Simulation summary

When SiH₂I₂* on Co/Si-terminated CoSi(100) bearing 3.2 pre-adsorbed N,N′-dimethylacetamidinate (Me-amd) ligands per nm² (1.56 nm² cell, Me-amd: N,N'-dimethylacetamidinate) is calculated with optB88-vdW//rev-vdW-DF2 (remark: the same calculation in rev-vdW-DF2 missed its lab check on clean surfaces; it may split as it lands; the layer has a lower arrangement that the search missed), the adsorption energy, with more negative values meaning stronger binding is -0.77 eV. We ran RPBE//rev-vdW-DF2 on BH3 adsorbed on Mo(321) precovered with 6.3 Br per nm² (1.11 nm² cell) (remark: the same calculation in rev-vdW-DF2 missed its lab check on clean surfaces) and found that its adsorption energy, with more negative values meaning stronger binding is -1.59 eV and its change in adsorption energy relative to the clean surface (positive = weaker binding) is 0.69 eV. When SiMe3(NMe2) adsorbed on Si(111), with one OH on each top Si atom (undissociated, 0.87 molecules/nm²) is calculated with HSE06-D3//r²SCAN+rVV10 (remark: not checked against measurements; an idealized termination), the E_ad (negative values indicate attraction to the surface) is -0.75 eV. When Si2Cl6 adsorbed on bare Ti(0001) (coverage 0.84 per nm², intact) is calculated with r²SCAN+rVV10 (remark: this method missed its lab check; the slab's magnetism is unchecked; the slab's magnetism is probably much exaggerated; at best metastable, as a reacted form is lower in r2SCAN+rVV10), the E_ad (negative values indicate attraction to the surface) is -0.57 eV. We ran optB88-vdW//rev-vdW-DF2 on atomic I adsorbed on Ru(0001) precovered with 0.6 cymene per nm² (1.59 nm² cell, cymene: p-cymene) (remark: the same calculation in rev-vdW-DF2 missed its lab check on clean surfaces) and found that its adsorption energy, with more negative values meaning stronger binding is -3.51 eV. We ran rev-vdW-DF2 on H₂O adsorbed on the MeCp-precovered Ir(111) surface (1.9 MeCp/nm²) (slab area 1.61 × 10⁻¹⁴ cm² per cell) (remark: this method missed its lab check on clean surfaces) and found that its adsorption energy, with more negative values meaning stronger binding is -0.43 eV. We ran HSE06-D3//r²SCAN+rVV10 on BCl₃/InP(100)-(2×2), P dimers with one H apiece (undissociated, 0.72 molecules/nm²) (remark: not checked against measurements) and found that its E_ad (negative values indicate attraction to the surface) is -1.35 eV. When BCl₃ adsorbate on OCH₃-modified α-cristobalite SiO₂(101) (OCH₃: 4.9 nm⁻²) (undissociated, 0.61 molecules/nm²) is calculated with RPBE-D3//r²SCAN+rVV10 (remark: not checked against measurements; distant slab atoms move, so it may depend on the cell's size; at best metastable, as a reacted form is lower in r2SCAN+rVV10), the E_ad (negative values indicate attraction to the surface) is -0.33 eV. We ran rev-vdW-DF2//r²SCAN+rVV10 on Sn(NMe2)4 adsorbed on bare monoclinic HfO2(001) (undissociated, 0.95 molecules/nm²) (remark: not checked against measurements; the clean slab may have lower forms) and found that its E_ad (negative values indicate attraction to the surface) is -3.70 eV. We ran RPBE-D3//r²SCAN+rVV10 on NF₃ adsorbed on germanium (100)-(2×1) with one OH and one H on every dimer, the OH groups lined up on the same side of the row (undissociated, 0.78 molecules/nm²) (remark: not checked against measurements; at best metastable, as a reacted form is lower in r2SCAN+rVV10) and found that its E_ad (negative values indicate attraction to the surface) is -0.11 eV. We ran ωB97M-V//r²SCAN+rVV10 on clean GaAs(110) with adsorbed B₂H₆ (undissociated, 0.74 molecules/nm²) (remark: the same calculation in r2SCAN+rVV10 missed its lab check) and found that its E_ad (negative values indicate attraction to the surface) is -0.37 eV. When Cl* on Al/Co-terminated CoAl(110) bearing 6.6 Cl* per nm² (slab area 0.91 × 10⁻¹⁴ cm² per cell) is calculated with optB88-vdW//rev-vdW-DF2 (remark: the same calculation in rev-vdW-DF2 missed its lab check on clean surfaces), the adsorption energy, with more negative values meaning stronger binding is -2.90 eV and the change in adsorption energy relative to the clean surface (positive = weaker binding) is 0.85 eV.